First-principles data

According to DFT (LDA), polar orthorhombic (Pca21) HfO2 with La on 3.12% of the cation sites and H on 1.56% of the anion sites (stress-free, one quasi-random Hf31LaO63H cell, single domain, axis 1 the long one and 3 along the polarization as counted from fluorite) (remark: not checked against measurements) has an elastic constant C11 of 413 GPa, an elastic constant C22 of 406 GPa, an elastic constant C33 of 390 GPa, an elastic constant C23 of 139 GPa, an elastic constant C13 of 131 GPa and an elastic constant C12 of 168 GPa.

At the RPBE//rev-vdW-DF2 level, the elementary step SiFN(CH3)2* → N(CH3)2* + SiF* over Mo/Si-terminated MoSi2(110) (tetragonal phase) (remark: not checked against measurements) shows a reaction energy with each species adsorbed separately of 0.33 eV.

At the r2SCAN on HSE06 geometries level, nitrogen replacing oxygen paired with nitrogen replacing oxygen in hexagonal lanthanum oxide (charge -1, spin 1/2, on the O site with 6 La at a mean 2.73 Å and the O site with 4 La at a mean 2.39 Å, about Cs symmetry, nucleus: La with 6 O at 2.37 to 2.80 Å and 1 N at 2.74 Å, 2.74 Å from the atom with the most spin) (remark: this charge is never the stable one; the isotropic part lacks core polarization) shows an isotropic hyperfine constant a_iso of ¹³⁹La of -22.3 MHz and an anisotropic ¹³⁹La hyperfine coupling constant b (A∥ = a + 2b) of -1.86 MHz.

At the r2SCAN on HSE06 geometries level, tantalum replacing hafnium paired with lanthanum replacing hafnium in HZO (HfZrO4) (space group Pc, No. 7) (polar orthorhombic phase, Hf and Zr in alternate (001) planes, charge +1, spin 1/2, about C1 symmetry, nucleus: O with 2 Hf at 2.03 to 2.15 Å and 1 Zr at 2.16 Å, 4.55 Å from the atom with the most spin) (remark: a lower, rearranged state exists; in a test radical the isotropic part was over 25% off the all-electron value) shows an isotropic part of the ¹⁷O hyperfine tensor of -5.45 MHz and an anisotropic ¹⁷O hyperfine coupling constant b (A∥ = a + 2b) of -5.60 MHz.

At the DFT-r2SCAN level, an additional iridium atom in the amorphous Hf2Si2O5N2 matrix (charge -1, Fermi level at mid-gap, mean over cells' lowest sites) (remark: not checked against measurements; a learned potential made the glass) shows an incorporation energy with respect to bulk Ir of 2.91 eV and a dissolution energy with respect to a free Ir atom of -4.19 eV.

According to DFT-r2SCAN, a Zn atom (neighbours O at 1.84, 1.86 and 2.05 Å; nearest metal Zn at 2.67 Å; 2.53 Å from the defect) at an O vacancy (charge +2; the missing O was bonded to 2 Ga and 1 Zn; nearest metals Ga at 2.0 Å, Ga at 2.1 Å, Zn at 2.5 Å, Ga at 3.3 Å and Ga at 3.4 Å) in gallium zinc oxide (amorphous, 1 Ga per 1 Zn) (remark: not checked against measurements; a learned potential made the glass; without the cell's charged background, about 0.2 eV higher per unit of positive charge; with the core hole its sign may differ) has an initial-state Zn 1s core-level binding energy shift relative to the Zn average in the defect-free film of 1.24 eV and an initial-state Zn 1s core-level shift (CLS) from the same atom's binding energy in the pristine structure of 1.20 eV.

At the r2SCAN+rVV10//rev-vdW-DF2 level, O3 adsorbed on Rh(111) precovered with 2.5 Me-amd per nm² (1.57 nm² cell, Me-amd: N,N'-dimethylacetamidinate) (remark: the same calculation in rev-vdW-DF2 missed its lab check on clean surfaces; the energy of spin polarization is rev-vdW-DF2's; includes a transfer of charge that depends on the cell, and is probably overstated; an adsorbed state may be short-lived; only a state on top of the layer, and a chemisorbed one may have been missed; it may split as it lands; the slab's lower magnetic state isn't used) shows a surface binding energy of the adsorbate, Eb (negative if bound) of -1.30 eV.

According to r2SCAN+rVV10, a shorted capacitor of polar (Pca21) Hf0.5Zr0.5O2 (111) between Ir(111) electrodes (6 cation planes thick, ordered alloy, fcc Ir strained to fit the film, abrupt single-domain model, polarization counted from cubic fluorite, with 1 O added for each outermost cation at its top interface, polarized toward the top interface) (remark: not checked against measurements; includes any change in the interface's reconstruction) has an O insertion energy at the stoichiometric interface (μO from O2 at 0 K, no correction applied) of -1.87 eV per O added.